Simulation summary

With DFT (r2SCAN), we obtain for polar orthorhombic (Pca21) Hf0.5Zr0.5O2 with Be on 3.12% of the cation sites and compensating vacancies on 1.56% of the O sites (clamped to the polar phase's (001) plane at +2% biaxial strain, in its own lowest orientation, one quasi-random Zr16Hf15BeO63 cell) (remark: not checked against measurements) a film energy relative to the polar orthorhombic phase (Pca2_1) film of -15.9 meV per formula unit.
With G0W0@ωB97X-D3(BJ)//ωB97X-D3(BJ), we obtain for gaseous Si(SiCl3)Cl2 (name: dichloro(trichlorosilyl)silicon) (remark: not checked against measurements) an E<sub>B</sub> of occupied level 7 (numbered from the HOMO, degenerate levels grouped) of 13.1 eV, an E<sub>B</sub> of occupied level 8 (numbered from the HOMO, degenerate levels grouped) of 13.3 eV, an E<sub>B</sub> of occupied level 9 (numbered from the HOMO, degenerate levels grouped) of 13.6 eV, an E<sub>B</sub> of occupied level 10 (numbered from the HOMO, degenerate levels grouped) of 14.5 eV, an E<sub>B</sub> of occupied level 11 (numbered from the HOMO, degenerate levels grouped) of 14.6 eV and an E<sub>B</sub> of occupied level 12 (numbered from the HOMO, degenerate levels grouped) of 15.0 eV.
Calculations on the reaction Si2H6* + F* → SiH3SiH2* + HF* on Si-terminated PtSi(011) (axes b < a < c) precovered with 5.1 F per nm² (periodic surface cell of 1.58 square nanometres) with r2SCAN+rVV10//rev-vdW-DF2 (remark: not checked against measurements; it may split as it lands; the surface itself rearranges) yield a ΔE of reaction with adsorbates at infinite separation of 0.60 eV.
Calculations on Al on C's site in 4H-SiC (P63mc) (4H polytype, charge -1, on the C site with 4 Si at 1.89 Å, atom: Si with 3 C at 1.89 Å and 1 Al at 2.18 Å, 2.2 Å from the defect) with PBEsol ΔSCF on r2SCAN geometries (remark: such values missed their lab check; metastable, as the same atoms form a lower defect; the frozen core may make Si's shifts 10 to 20% too large) yield a Si 2p binding energy shift with respect to the corresponding site in the pristine bulk of -1.59 eV and a Si 2p core-level binding energy shift relative to the average over Si sites in the perfect crystal of -1.57 eV.
Calculations on Al-site Si (Si<sub>Al</sub>) in cubic InAl<sub>3</sub>As<sub>4</sub> (P-43m) (atomically ordered alloy) with r2SCAN with HSE06 band edges (remark: a further charge may be stable; this method missed its lab check) yield a q<sub>max</sub> (stable charge states) of 1 e and a minimum stable charge state of -1 e.
With harmonic transition-state theory on optB88-vdW//rev-vdW-DF2, we obtain for the dissociation of adsorbed Al(N(CH<sub>3</sub>)<sub>2</sub>)3 into Al(N(CH<sub>3</sub>)<sub>2</sub>)2* plus N(CH<sub>3</sub>)<sub>2</sub>* on mixed Al/Ni-terminated NiAl(110) preloaded with 3.0 CH<sub>2</sub>CHCH<sub>2</sub> per square nanometre (periodic surface cell of 1.64 square nanometres) (remark: the same calculation in rev-vdW-DF2 missed its lab check on clean surfaces' barriers; the layer rearranges into a higher form than its reference, and a lower one may exist; may be too fast, as any rise to the separated fragments isn't counted) a log10 of the rate constant of the forward reaction in s⁻¹ at 200 °C of 3.3, a log10 of the rate constant of the forward reaction in s⁻¹ at 300 °C of 5.1, a log10 of the rate constant of the forward reaction in s⁻¹ at 400 °C of 6.4 and a log10 of the unblocked reaction probability per gas-surface encounter at 300 °C (no blocking by the layer) of 0.0.
Calculations on N3≡Ga• + SH near the polar-face Si<sub>3</sub>N<sub>4</sub>/GaN interface (at a depth of 0.6 Å in GaN, measured from interface 1 between its Ga face (0001) and Si<sub>3</sub>N<sub>4</sub>) with DFT (r2SCAN) (remark: one site in one model; the passivant also bonds to other atoms; the defect moves or rebonds away from this site; its depth differs with its charge; this method missed its lab check) yield a S–H interatomic distance, q = 0 of 1.373 Å, a harmonic S-H bond-stretching frequency, q = 0 of 2241 cm^-1, a S-H stretching-mode wavenumber including anharmonicity, charge state 0 of 2015 cm^-1, a harmonic S-D stretch wavenumber at charge state 0 of 1609 cm^-1 and an anharmonic S-D stretch wavenumber at charge state 0 of 1495 cm^-1.
With PBE0-D3(BJ)//ωB97X-D3(BJ), we obtain for the bimolecular gas-phase exchange VCl4 + Si2H6 → VHCl3 + SiH3SiH2Cl (remark: not checked against measurements) an enthalpic barrier at 298 K from infinitely separated reactants along the doublet reaction path of 91.6 kJ mol⁻¹.
With RPBE on r2SCAN+rVV10 geometries, we obtain for a short-circuited Mo(110)/Hf<sub>0.5</sub>Zr<sub>0.5</sub>O<sub>2</sub>(001)/Mo(110) capacitor with a polar Pca2_1 film (8-cation-plane ordered-alloy film, bcc Mo electrodes strained to the film's in-plane lattice, abrupt monodomain model, P referenced to cubic fluorite, top electrode's interfacial plane replaced by Ti, polarization directed toward the top interface) (remark: the same calculation in HSE06 missed its lab check; a band edge is near the Fermi level in r2SCAN+rVV10, so carriers may spill into the film; electrons in the film probably pin an interface's barrier) an n-type Schottky barrier with polarisation pointing away from the interface of 1.29 eV, an n-type Schottky barrier with polarisation pointing towards the interface of 0.27 eV, a hole barrier height for polarization directed away from the interface of 2.84 eV and a p-type Schottky barrier with polarisation pointing towards the interface of 3.86 eV.
Calculations on the aqueous oxidation of the Ge-H bond of GeH(SiH<sub>3</sub>)<sub>2</sub>-H (a SiGe cluster model) by H<sub>2</sub>O<sub>2</sub> with NH<sub>3</sub> (3 extra waters included explicitly, relative to the preassociated etchant at 1 M, single-step oxidation path) with ωB97M-V/C-PCM//B3LYP-D4 (remark: this method missed its lab check; the change with temperature is unreliable; B3LYP-D4 and ωB97M-V disagree, so the saddle may be misplaced; probably too high, as this functional overestimates saddles with a long O-O bond; ωB97M-V's barriers for Ge and SiGe are far above those from measured etch rates) yield a log₁₀(k<sub>TST</sub>/s⁻¹) per bond (80 °C, [preassociated etchant] = 1 M) of -13.1.
Calculations on a P interstitial defect (P<sub>i</sub>) in orthorhombic zirconium disilicide (ZrSi<sub>2</sub>) (Cmcm) (ground-state configuration, P substitutes on the Si sublattice and kicks the Si atom out, 3 Si + 4 Zr nearest neighbours, Si atoms displaced from ideal positions) with DFT (r2SCAN) yield a partial charge on phosphorus from Bader analysis of -1.32 e and a P Bader volume of 19.2 Å3.
With rev-vdW-DF2, we obtain for CH<sub>3</sub>N(CH<sub>2</sub>)CH<sub>2</sub>* on Al-terminated Ni<sub>2</sub>Al<sub>3</sub>(10-11) a minimum adsorbate–surface C–Al distance of 2.06 Å, a minimum adsorbate–surface N–Al distance of 2.04 Å and a d<sub>max</sub>(C-N) within the adsorbate of 1.52 Å.
Calculations on Mo at a substitutional site (Mo<sub>C</sub>) in cubic diamond (carbon) (lowest-energy structure taken separately for each charge) with DFT (r2SCAN) yield a relaxation volume in charge state 0 of 14.5 Å3, a formation energy sensitivity to equibiaxial tensile strain in the (001) plane for the defect with charge 0, ∂E<sub>form</sub>/∂ε of -729 meV/% and a strain coefficient of the formation energy for uniaxial stress along [110], tension positive, charge state q = 0 of -360 meV/%.
Calculations on the complex formed between Ti(CH<sub>3</sub>)Cl<sub>3</sub> and NH<sub>2</sub> prior to the gas-phase abstraction yielding Ti(CH<sub>2</sub>)Cl<sub>3</sub> and NH<sub>3</sub> (spin-1/2 state) with ωB97X-D3(BJ) yield an entropy minus the summed entropies of the isolated reactants, all at 1 bar and 298 K of -147.4 J/(mol K), a d(Ti–N) of the additional bond between the reactants of 1.99 Å, an order of the additional titanium-nitrogen bond between the two reacting species from Mayer analysis of 0.80, a d(C–N) of the additional bond between the reactants of 2.29 Å, an order of the additional carbon-nitrogen bond between the two reacting species from Mayer analysis of 0.25 and a Hirshfeld group charge Q of the atoms originating from the first reactant of -0.08 e.
Calculations on Ag segregant at the N-terminated Mo(110)/WC-type TaN(0001) coincidence interface (most stable solute position, Γ = 1/1.05 atoms/nm², 15:14 interface supercell, twisted by 0.4°, TaN lattice strained 1.4% and -0.7%) with DFT (r2SCAN) (remark: an idealized interface, with no sites tried inside the TaN) yield a distance between the silver solute and its closest molybdenum neighbor of 2.70 Å, an atoms-in-molecules (AIM) charge of the Ag solute atom of -0.65 e and a Voronoi volume of the Ag solute of 16.6 Å3.
Calculations on a Zn atom (bonded to 4 O at 1.94 to 2.02 Å) in amorphous InZnO_x (In/Zn = 1/1) (quenched structure 6, no defects) with LAK on r2SCAN geometries (remark: such values missed their lab check; a learned potential made the glass) yield a QCC C_Q for Zn-67 of 19.5 MHz.
With RPBE at r2SCAN's lattice, we obtain for the complex formed by Ga-site Si and Ga-site Zn (Si<sub>Ga</sub>–Zn<sub>Ga</sub>) in monoclinic gallium oxide (charge 0, at a 4-fold site of Ga, C1 symmetry, local vibrational mode: the 3rd highest of 4, mainly a stretch of O-Si) (remark: its lab check passed, but had no case like this; may lie within the host's longitudinal optical band) a harmonic vibrational frequency of 844 cm^-1.
With HSE06 (relaxed in HSE06) + transition-state theory with r2SCAN prefactors, we obtain for H interstitial in 3:1:1 (In:Ga:Zn) amorphous In-Ga-Zn oxide (model 6 (168 atoms/cell)) (remark: a learned potential made the glass; the activation energy is too high, to judge by measurements) an Arrhenius pre-exponential of the diffusivity as log10(D<sub>0</sub> in cm²/s), q = +1, T = 100–400 °C of -2.1.
Calculations on a single F-for-O substitution in an amorphous oxide with cation composition In:Ga:Zn = 1:3:6 (oxygen site, original nearest neighbors: Ga 1.93 Å, Zn 1.96 Å, Zn 1.99 Å, Zn 2.05 Å) with DFT (r2SCAN) (remark: a learned potential made the glass; not checked against measurements; one site in one model; one of its charges may have a lower form; includes a lasting rearrangement of the glass; in a larger cell the conduction band may take its electrons) yield an E<sub>c</sub> − ε(+1/−1) of -1.30 eV.
Calculations on the complex formed by Si-site C and Si-site Ge (C<sub>Si</sub>–Ge<sub>Si</sub>) in β-silicon nitride (P6<sub>3</sub>/m) (M<sub>tot</sub> = 0 μ_B at q = 0, M<sub>tot</sub> = 1 μ_B at q = -1, metastable state at q = 0) with r2SCAN + one-dimensional multiphonon theory with HSE06 coupling (remark: other routes probably dominate; such values missed their lab check badly, and real capture can be far faster) yield a hole capture cross-section σ<sub>p</sub> at 300 K via direct multiphonon emission, defect charge q = -1 before capture of 1.2e-23 cm².
Calculations on an O atom (neighbours Ga at 1.83 Å (which has 5 O), In at 2.12 Å (6 O), In at 2.13 Å (5 O)) in low-density amorphous InGaZnO<sub>4</sub> (5.53 g/cm³) (pristine, quenched model 6, 1 eV broadening, energies calibrated against the measured ZnO peak) with r2SCAN with a full core hole (remark: not checked against measurements; a learned potential made the glass) yield an O K-edge σ<sub>abs</sub> at peak 1 of 2 of 1.04 Mb and an O K-edge XANES peak height (absolute cross section, 2nd of 2 peaks) of 0.77 Mb.
With r2SCAN with half a core hole, we obtain for an O atom (of a hydroxyl; neighbours Ga at 1.85 Å (which has 4 O), Zn at 2.01 Å (5 O); H at 0.966 Å; 0.97 Å from the defect) at interstitial H (charge +1; as a hydroxyl; nearest metals Ga at 2.5 Å, Zn at 2.6 Å, Ga at 2.8 Å, Ga at 3.4 Å and Zn at 3.5 Å) in amorphous GaZnO_x (Ga/Zn = 5/1) (remark: such values missed their lab check; a learned potential made the glass; includes a lasting rearrangement of the glass) a chemical shift of the O K absorption edge onset vs. the same atom with the defect absent of 2.31 eV and an O K-edge XAS centroid shift vs. the same atom in the defect-free structure of 1.50 eV.
Calculations on the complex formed by Al-site Zr and a vacancy on the N sublattice (Zr<sub>Al</sub>–V<sub>N</sub>) in wurtzite aluminum nitride (charge -2, atom: Zr with 4 N at 2.16 to 2.89 Å and 3 Al at 2.70 to 2.78 Å, part of the defect) with PBEsol ΔSCF on r2SCAN geometries (remark: such values missed their lab check, which had only other elements) yield a Zr 3d XPS chemical shift vs. Zr on the Al site (q = +1) of -3.78 eV.
With optB86b-vdW on r2SCAN geometries, we obtain for Al-site Zr (Zr<sub>Al</sub>) in cubic ruthenium aluminide (RuAl) (Pm-3m) (rich limits from the elemental reference phases or the onset of spontaneous vacancy formation, neglecting secondary compound phases) (remark: not checked against measurements) a solution energy of Zr under Ru-rich conditions, relative to bulk Zr of -1.34 eV and a solution energy of Zr under Al-rich conditions, relative to bulk Zr of -0.08 eV.